First-principles data

In₅Sn [#155], neutral vacancy on the In sublattice (V_In) (next to 10 In and 2 Sn), periodic cell with 24 atoms by OFR2 (remark: doubtful) -> DOS near EF (about ±0.4 eV) 0.540 states/eV per atom
PtV₂S₆ [#12] by rVV10 -> frequency of the lowest Γ-point optical mode (negative values denote imaginary frequencies) 76.07 1/cm
MgIrPtZn [#216] by DFT (PBEsol) -> DOS near EF (about ±0.4 eV) 0.294 states/eV per atom
HfTa₅Mo₆ [#71], (001) surface plane, slab thickness = 20.4 Å by DFT (r2SCAN) -> average nearest-neighbor distance 2.760 angstrom, film thickness measured between the outermost atomic centers 18.29 angstrom, shortest nearest-neighbor distance 2.703 angstrom
V₅Mo₄ [#139], (110) surface plane, slab thickness = 19.3 Å by r²SCAN+D3(BJ)-ATM -> surface energy σ 3.14 J m⁻²
D019 Ni₃Al, neutral vacancy on the Al sublattice (V_Al), supercell of 24 atoms, under nickel-rich conditions by DFT (PBEsol) -> ΔEf 2.25 eV
Cs2KMoBrCl5 [I4mm] by hybrid DFT (HSE06) -> volume per atom 33.4 A^3/atom
Ru₄Ni₃, slab cut parallel to the (100) plane, ~8 Å thick ({221} of the parent cubic lattice), outermost Ru replaced by Fe by hybrid DFT (HSE06) -> magnetization M 1.26 Bohr magnetons per atom
MgCdS2 [Pmc21], (010) surface, 7.0 Å film by DFT (PBEsol) -> ionization potential 6.44 eV
La₂Ru₅Si₄ [#69], Au substitutional on Ru (Au_Ru) (site 2 of 3), 5% Au-doped by DFT (r2SCAN) -> DOS near EF (about ±0.4 eV) 0.341 states/eV per atom
RbTlC₂O₆ [#148], neutral Tl self-interstitial (Tlᵢ), 30 atoms per supercell, pure elements as reference by hybrid DFT (HSE06) -> ΔEf 1.50 eV
KMnO4, (001) film, about 11 Å thick by hybrid DFT (HSE06) -> EA 5.42 eV
YAgSSe [#35], neutral vacancy on the Y sublattice (V_Y) (next to 4 S and 2 Se), 32 atoms per supercell, pure elements as reference by TM (remark: doubtful: it includes the strain energy of another functional's geometry) -> ΔEf 7.69 eV
HfPdIn [P-62m], (10-10) surface, 19.7 Å film by r²SCAN+SOC -> DOS near EF (about ±0.2 eV) 0.514 states/eV per atom
HfFePtAl [#216], neutral vacancy on the Hf sublattice (V_Hf), 32 atoms per supercell, pure elements as reference by r²SCAN+rVV10 -> ΔEf 2.17 eV
MgMoF6 [R-3], In substituting for Mo, 1 in 4 by TM -> degree of spin polarisation around EF 99.87 %, total spin moment per cell 5 μB, max. atomic spin moment ms 1.402 μB
NbAgIn₂ [#123] by DFT (r2SCAN) -> DOS near EF (about ±0.4 eV) 0.320 states/eV per atom
LaScO₃ [#11], (001) surface plane, slab thickness = 19.2 Å by SevenNet-l3i5+D3(BJ) (machine-learned potential) -> surface energy σ 0.80 J m⁻²
HfSnSSe₃, neutral vacancy on the Se sublattice (V_Se) (site 2 of 3) in a sheet, 24 atoms per supercell, pure elements as reference by DFT (PBEsol) -> ΔEf 0.91 eV
MgHgS2 [Pna21], (100) surface, 10.6 Å film by vdW-DF2 (remark: doubtful: it includes the strain energy of another functional's geometry) -> surface energy σ 0.51 J m⁻²
Sc4Sb3Te [Cmmm] by SG4 (remark: doubtful: it includes the strain energy of another functional's geometry) -> ΔEf -1.04 eV/atom
CdSnSiO₅ [#15], Ga substitutional on Si (Ga_Si), on 1 of 4 sublattice sites by HISS -> computed widest band gap in the vicinity of the Fermi level 2.774 eV, total spin moment per cell 1 μB, max. atomic spin moment ms 0.447 μB
Ta₃WMo₂ [#65], (100) surface plane, slab thickness = 6.9 Å by HSEsol+SOC (remark: doubtful: it includes the strain energy of another functional's geometry) -> surface energy σ 3.22 J m⁻²
LaPdCd [P31m], neutral Cd vacancy, 27-atom cell by DFT (PBEsol) -> DOS near EF (about ±0.4 eV) 0.716 states/eV per atom